compound	space group	system	theory	remark	result
GaAs	F-43m	As-site Ga in the core of the 90° As-core Shockley partial, Burgers vector 1/6⟨112⟩, line along ⟨110⟩, glide plane (111), core structure: glide set, with the double-period reconstruction, one defect per 16.0 Å of line	r²SCAN	not checked against measurements	ε(+1/0) − E_VBM in the bulk 0.05 eV; ε(0/-1) − E_VBM in the bulk 0.21 eV; ε(-1/-2) − E_VBM in the bulk 0.52 eV
Si	Fd-3m	V_Si at the core of an interstitial Frank partial dislocation, Burgers vector 1/3⟨111⟩, line along ⟨110⟩, fault plane (111), core structure: 5/7 ring, with every atom fourfold, one defect per 15.4 Å of line	HSE06 on r²SCAN geometries	not checked against measurements	ε(-1/-2) − E_VBM in the bulk 0.94 eV
AlN	P63mc	N vacancy at the threading screw (c-type) dislocation, Burgers vector [0001], line along [0001], lowest core structure found, one defect per 10.0 Å of line	r²SCAN	not checked against measurements	ε(-1/-2) − E_VBM in the bulk 4.64 eV
SiC	P6_3mc	C-site B at the C-core 90° partial (Shockley type, basal plane), 4H polytype, Burgers vector 1/3⟨1-100⟩, line along ⟨11-20⟩, glide plane (0001), core structure: glide set, with the single-period reconstruction, one defect per 12.3 Å of line	r²SCAN	not checked against measurements	(0/-1) transition level above the bulk valence band maximum for the defect at the dislocation core 1.10 eV; ε(0/-1) − E_VBM in the bulk 0.35 eV